Computed values

Q: What does PBEsol give for a (100) slab of HfTiO4 (hafnium titanate) in Pmn21 (d_slab = 7.8 Å)?
A: The electron affinity is 3.43 eV.

Q: What does r2SCAN+rVV10 give for the point defect Cl_O in columbite titania (sublattice concentration 1/16)?
A: The net spin moment of the cell is 1 μB and the largest spin moment on one atom is 0.294 μB.

Q: What does PET-OMat-S (machine-learned potential) give for In2SeS in Pmn21?
A: The shear modulus (Hill average) is 12.93 GPa, the Young's modulus (Hill average) is 30.94 GPa, the Poisson's ratio (Hill average) is 0.197, the longitudinal speed of sound in a polycrystal is 2.601 km/s, the transverse speed of sound in a polycrystal is 1.598 km/s and the elastic Debye temperature is 173.1 K.

Q: What does r²SCAN give for the neutral point defect V_C (site 1 of 5) in Al4HfZrC5 in R3m (33 atoms per supercell)?
A: The density of states within about 0.4 eV of the Fermi level is 0.119 states/eV per atom.

Q: What does MEAM (force field) give for a (110) slab of D03-ordered triiron aluminide (d_slab = 6.0 Å)?
A: The surface energy is 2.10 J/m².

Q: What does MS2 give for inverse perovskite Ba3PbO in Pm-3m (remark: doubtful: it includes the strain energy of another functional's geometry)?
A: The formation energy is -1.42 eV per atom.

Q: What does PBE give for InGa3O6 in R3 (remark: doubtful: it includes the strain energy of another functional's geometry)?
A: The energy of mixing from In2O3 and Ga2O3 in the R-3c structure is 22.11 meV/atom.

Task: estimate the PBEsol result for a neutral C vacancy (next to 4 Nb and 2 Ti) in TiNbC2 in P4/mmm (32-atom cell, from the pure elements).
Answer: formation energy 0.44 eV

Q: What does PBEsol give for a (110) slab of D03 triiron silicide (d_slab = 3.9 Å)?
A: The work function is 4.84 eV.

Task: estimate the GW (G0W0@PBEsol) result for CsKNaAlH6 in F-43m.
Answer: theoretical band gap 4.36 eV

Task: estimate the PBEsol result for Ti (titanium) in P6/mmm.
Answer: density of states within about 0.2 eV of the Fermi level 0.968 states/eV per atom and mean Fermi velocity 2.355 10⁵ m/s

Task: estimate the PBE result for 2H delafossite AuAlO2.
Answer: volume 11.6 Å³ per atom

Q: What does PBE give for the neutral point defect Na_Al in α-sodium metaaluminate (biaxial ε∥ = +1.2%, (0001) plane in the ordered lattice's basis, cell size 28 atoms)?
A: The theoretical widest gap near the Fermi level is 4.612 eV and the theoretical gap between filled and empty levels is 0.000 eV.

Q: What does PBEsol give for a (11-20) slab of A-lanthana (d_slab = 7.8 Å)?
A: The surface energy is 1.07 J/m².

Q: What does PBEsol give for the neutral point defect Pd_As in Pd5InAs in P4/mmm (28 atoms per supercell)?
A: The mean outward shift of the defect site's first shell of neighbours is 0.082 Å and the largest shift of a host atom is 0.084 Å.

Task: estimate the TPSS result for the (100) surface of InGaAlAs3 in Imm2 (8.3 Å film).
Answer: ionization energy 5.02 eV